Simulation summary

solid V(C12H18N)2 (C12H18N has SMILES c1c[cH-]c(CCN2CCCCC2)c1), molecular crystal, space group P21/c, 2 formula units per primitive cell
functional: rev-vdW-DF2
ρ: 1.285 g/cc
unit-cell length along the unique axis: 11.498 Å

cubic molybdenum (space group Im-3m), Ni randomly substituted for Mo, 3.0 per 100 lattice sites
functional: DFT (PBEsol)
ρ: 10.4 g/cc
relative volume difference from the pristine crystal with the same number of sites (uncertain by 0.5 percentage points or more): -0.8 %

wurtzite GaN with Be on 4.17% of the cation sites and Zr on 4.17% of the cation sites, stress-free, one quasi-random Ga44Be2Zr2N48 cell
functional: r2SCAN+rVV10
mass density: 6.022 g/cc
effective polar optical phonon frequency in the plane normal to c: 551 1/cm
effective polar phonon frequency along c: 522 1/cm

Sn-substituted ZrO2 with the tetragonal P42/nmc structure and an Sn cation fraction of 6.25%, clamped to the polar phase's (001) plane at 0% biaxial strain, in its own lowest orientation, one quasi-random Zr30Sn2O64 cell
functional: r2SCAN+rVV10
mass density: 6.119 g/cc
effective frequency of the polar phonons: 192 1/cm

solid V(C8H7F3NO2)3 (C8H7F3NO2 has SMILES Cc1nc(C=C([O-])C(F)(F)F)oc1C), molecular crystal, space group P21/c, 4 formula units per primitive cell
functional: rev-vdW-DF2
ρ: 1.657 g/cc
unit-cell length along the unique axis: 17.121 Å

cubic rhodium (space group Fm-3m), Ga randomly substituted for Rh, 12.0 per 100 lattice sites
functional: DFT (PBEsol)
ρ: 12.2 g/cc
relative volume difference from the pristine crystal with the same number of sites (uncertain by 0.5 percentage points or more): 0.5 %

polar orthorhombic (Pca21) HfO2 with Nd on 6.25% of the cation sites and compensating vacancies on 1.56% of the O sites, (001) film at 0% biaxial strain, one quasi-random Hf30Nd2O63 cell
functional: r2SCAN+rVV10
mass density: 10.248 g/cc
effective frequency of the polar phonons: 300 1/cm

tetragonal (P42/nmc) HfO2:Tb with Tb at a cation-site fraction of 18.8% and compensating V_O at an O-site fraction of 4.69%, stress-free, one quasi-random Hf26Tb6O61 cell
functional: r2SCAN+rVV10
remark: the tetragonal cell is distorted, and is tetragonal only on average; nearer to cubic than to tetragonal
mass density: 10.112 g/cc
effective frequency of the polar phonons: 238 1/cm

orthorhombic dicobalt silicide (space group Pnma), randomly distributed Si vacancies, 12.0 per 100 lattice sites, or 36% of the Si sites, begun with parallel moments
functional: DFT (PBEsol)
remark: the lattice partly rebuilt itself on relaxing; a cell changed shape, which a film might not allow; not fully relaxed
ρ: 7.99 g/cc
relative volume difference from the pristine crystal with the same number of sites (uncertain by 0.5 percentage points or more): -8.0 %

amorphous-phase W60Si15N25, melt-quenched
functional: DFT (PBEsol)
remark: a learned potential made the glass
mass density: 14.9 g/cc

amorphous-phase W30Si45C25, melt-quenched
functional: DFT (PBEsol)
remark: some light atoms bonded to each other; a learned potential made the glass
mass density: 9.01 g/cc

Y-doped wurtzite ZnO with Y on 12.5% of cation sites and charge-compensating vacancies on 6.25% of cation sites, stress-free, one quasi-random Zn39Y6O48 cell
functional: r2SCAN+rVV10
mass density: 5.586 g/cc
effective polar optical phonon frequency in the plane normal to c: 322 1/cm
effective polar phonon frequency along c: 346 1/cm

solid Hf(C15H28N3)(NMe2)3 (C15H28N3 has SMILES CN(C)C(=NC1CCCCC1)[N-]C1CCCCC1), molecular crystal, space group P21/c, 4 formula units per primitive cell, hypothetical packing copied from the Ti analogue
functional: rev-vdW-DF2
ρ: 1.498 g/cc
unit-cell length along the unique axis: 11.126 Å

W (space group Im-3m), randomly placed Ge atoms on W sites, 12.0 per 100 lattice sites
functional: DFT (PBEsol)
ρ: 18.4 g/cc
relative volume difference from the pristine crystal with the same number of sites (uncertain by 0.5 percentage points or more): -0.7 %

cubic trinickel aluminide (space group Pm-3m), randomly distributed Al vacancies, 2.9 per 100 lattice sites, or 12% of the Al sites, begun with parallel moments
functional: DFT (PBEsol)
ρ: 7.75 g/cc
relative volume difference from the pristine crystal with the same number of sites (uncertain by 0.5 percentage points or more): -1.4 %

tetragonal (P42/nmc) Hf0.5Zr0.5O2:Ba with Ba at a cation-site fraction of 6.25% and compensating V_O at an O-site fraction of 3.12%, clamped to the polar phase's (001) plane at 0% biaxial strain, in its own lowest orientation, one quasi-random Hf15Zr15Ba2O62 cell
functional: r2SCAN+rVV10
remark: the tetragonal cell is distorted, and is tetragonal only on average
mass density: 8.071 g/cc
effective frequency of the polar phonons: 269 1/cm

polar orthorhombic (Pca21) ZrO2 with Mg on 6.25% of the cation sites and Ta on 12.5% of the cation sites, stress-free, one quasi-random Zr26Ta4Mg2O64 cell
functional: r2SCAN+rVV10
mass density: 6.477 g/cc
effective frequency of the polar phonons: 301 1/cm

cubic trichromium silicide (space group Pm-3n), antisite mixing between the sublattices, long-range order parameter 0.75, where 1 is ordered and 0 random, begun with parallel moments
functional: DFT (PBEsol)
ρ: 6.82 g/cc
relative volume difference from the pristine crystal with the same number of sites (uncertain by 0.5 percentage points or more): 1.1 %

orthorhombic nickel monosilicide (space group Pnma), Ag randomly substituted for Ni, 12.0 per 100 lattice sites, or 24% of the Ni sites
functional: DFT (PBEsol)
ρ: 6.33 g/cc
relative volume difference from the pristine crystal with the same number of sites (uncertain by 0.5 percentage points or more): 9.2 %